When rhombohedral Ca<sub>4</sub>AgAu<sub>2</sub>Bi (space group R-3m) is calculated with HSE06, the E<sub>f</sub> is -0.68 eV per atom.
We ran PBEsol on orthorhombic PbCu<sub>2</sub>SiTe<sub>4</sub> (space group I222) and found that its E<sub>f</sub> is -0.02 eV per atom.
When orthorhombic Cs<sub>2</sub>GeClBr<sub>3</sub> (space group Immm) is calculated with GAM, the E<sub>f</sub> is -1.43 eV per atom.
When Zr3Ni4Sb2As2 (space group I-42m) is calculated with r²SCAN, the E<sub>f</sub> is -0.75 eV per atom.
When orthorhombic Mg<sub>3</sub>CdO<sub>4</sub> (space group Pmmm) is calculated with RPA@r²SCAN, the E<sub>f</sub> is -2.53 eV per atom.
When rhombohedral KScIn<sub>2</sub>Br<sub>6</sub> (space group R3) is calculated with PET-OMat-S (machine-learned potential), the E<sub>f</sub> is -1.45 eV per atom.
We ran rVV10 on monoclinic Li<sub>2</sub>LaSbTe<sub>3</sub>S (space group Pm) and found that its E<sub>f</sub> is -1.03 eV per atom.
We ran vdW-DF on tetragonal AlSc<sub>2</sub>CSn (space group P4/mmm) (remark: doubtful: it includes the strain energy of another functional's geometry) and found that its E<sub>f</sub> is -0.56 eV per atom.
We ran LDA on CrPt6Bi (space group P4/mmm) (remark: doubtful: it includes the strain energy of another functional's geometry) and found that its E<sub>f</sub> is -0.05 eV per atom.
When monoclinic C<sub>5</sub>H<sub>13</sub>Cl<sub>3</sub>N<sub>2</sub>Mn (space group P2<sub>1</sub>) is calculated with rVV10, the E<sub>f</sub> is -0.41 eV per atom.
When trigonal BaPdPO<sub>6</sub> (space group P312) is calculated with r²SCAN, the E<sub>f</sub> is -1.73 eV per atom.
When hexagonal CdAt<sub>2</sub> (space group P6<sub>3</sub>mc) is calculated with r²SCAN+rVV10, the E<sub>f</sub> is -0.77 eV per atom.
We ran SCAN+rVV10 on Ba3Pb4 (space group Immm) (remark: doubtful: it includes the strain energy of another functional's geometry) and found that its E<sub>f</sub> is -0.74 eV per atom.
When beta-CuCNS (space group R3m) is calculated with r²SCAN, the E<sub>f</sub> is 0.08 eV per atom.
When trigonal AlSe<sub>2</sub> (space group P-3m1) is calculated with r²SCAN+D3(BJ), the E<sub>f</sub> is -0.62 eV per atom.
We ran r²SCAN on cubic VMnFe<sub>4</sub> (space group F-43m) (remark: doubtful) and found that its E<sub>f</sub> is -0.04 eV per atom.
We ran r²SCAN on monoclinic V<sub>4</sub>PbSiN<sub>2</sub> (space group P2/m) and found that its E<sub>f</sub> is -0.57 eV per atom.
We ran PBEsol on monoclinic Sc<sub>8</sub>MnCu<sub>2</sub> (space group C2/m) and found that its E<sub>f</sub> is -0.10 eV per atom.
When InBiO2 (space group C2/c) is calculated with r²SCAN, the E<sub>f</sub> is -1.30 eV per atom.
We ran OFR2 on V4AuAlGe2 (space group P-6m2) and found that its E<sub>f</sub> is 0.01 eV per atom.
When trigonal Li<sub>2</sub>CdSTe (space group P3m1) is calculated with LDA (remark: doubtful: it includes the strain energy of another functional's geometry), the E<sub>f</sub> is -0.92 eV per atom.
We ran vdW-DF-cx on trigonal CsSnBiBr<sub>6</sub> (space group P312) and found that its E<sub>f</sub> is -1.30 eV per atom.
When cubic CrSi (space group Pm-3m) is calculated with PBEsol, the E<sub>f</sub> is -0.13 eV per atom. When CrSi (P213) is measured, the formation enthalpy is -13.1 kcal/mol (298 K).
When tetragonal SrHg<sub>3</sub>Ga (space group I4mm) is calculated with PBEsol, the E<sub>f</sub> is -0.39 eV per atom.
When Mg8Te3Se5 (space group Cm) is calculated with HSE06 (remark: doubtful: it includes the strain energy of another functional's geometry), the E<sub>f</sub> is -1.18 eV per atom.
When In4P3As (space group R3m) is calculated with HSE06 (remark: doubtful: it includes the strain energy of another functional's geometry), the E<sub>f</sub> is -0.34 eV per atom.
We ran PBEsol on tetragonal Co<sub>4</sub>Rh (space group I4/m) and found that its E<sub>f</sub> is 0.06 eV per atom.
We ran WC on tetragonal PdAuSn<sub>4</sub> (space group P4/mmm) and found that its E<sub>f</sub> is -0.29 eV per atom.
When cubic Rh<sub>7</sub>Al (space group Fm-3m) is calculated with WC, the E<sub>f</sub> is -0.27 eV per atom.
We ran MACE-MPA-0 (machine-learned potential) on cubic Pb<sub>2</sub>SnTiO<sub>6</sub> (space group Fm-3m) and found that its E<sub>f</sub> is -1.98 eV per atom.
When monoclinic ZrSnSe<sub>2</sub>Te<sub>2</sub> (space group P2/m) is calculated with HSE06+D3(BJ), the E<sub>f</sub> is -0.74 eV per atom.
When orthorhombic CaPdSi<sub>3</sub> (space group Cmmm) is calculated with r²SCAN, the E<sub>f</sub> is -0.49 eV per atom.